{"formula": "InAlTe3", "sg": "Cc", "case": "Mg on Al's site", "xc": "r2SCAN+rVV10 with HSE06 band edges", "number of unpaired electrons per defect of charge 0": 1, "number of unpaired electrons per defect of charge -1": 0.00}
{"formula": "GaVO4", "sg": "C2/m", "case": "interstitial Ga", "xc": "r2SCAN with HSE06 band edges", "number of unpaired electrons per defect of charge +3": 0.00, "number of unpaired electrons per defect of charge +2": 1, "number of unpaired electrons per defect of charge +1": 0.00, "number of unpaired electrons per defect of charge 0": 1}
{"formula": "4H-SiC", "sg": "P63mc", "case": "Mo_{i}", "xc": "r2SCAN with HSE06 band edges", "number of unpaired electrons per defect of charge +4": 0.00, "number of unpaired electrons per defect of charge +3": 1, "number of unpaired electrons per defect of charge +1": 1, "number of unpaired electrons per defect of charge 0": 0.00}
{"formula": "Ba5Se4S", "sg": "Immm", "case": "Va_{Se}, 4j site at (0.5, 0, 0.3)", "xc": "r2SCAN+rVV10 with HSE06 band edges", "remark": "further charges may be stable", "number of unpaired electrons per defect of charge +2": 0.00, "number of unpaired electrons per defect of charge +1": 1, "number of unpaired electrons per defect of charge 0": 0.00}
{"formula": "β-Mg2P2O7", "case": "Li_{Mg}", "xc": "r2SCAN with HSE06 band edges", "remark": "further charges may be stable", "number of unpaired electrons per defect of charge 0": 1, "number of unpaired electrons per defect of charge -1": 0.00}
{"formula": "La2Si2O7", "sg": "C2/m", "case": "Mg on La's site", "xc": "r2SCAN with HSE06 band edges", "remark": "further charges may be stable", "number of unpaired electrons per defect of charge 0": 1, "number of unpaired electrons per defect of charge -1": 0.00}
{"formula": "Ta9VO25", "sg": "I-4", "case": "V vacancy", "xc": "r2SCAN with HSE06 band edges", "remark": "further charges may be stable", "number of unpaired electrons per defect of charge +3": 0.00, "number of unpaired electrons per defect of charge +2": 1, "number of unpaired electrons per defect of charge -1": 2, "number of unpaired electrons per defect of charge -5": 0.00}
{"formula": "Li8N2Se", "sg": "I41md", "case": "Si_{N}", "xc": "r2SCAN with HSE06 band edges", "remark": "further charges may be stable", "number of unpaired electrons per defect of charge +3": 0.00, "number of unpaired electrons per defect of charge 0": 1, "number of unpaired electrons per defect of charge -1": 0.00}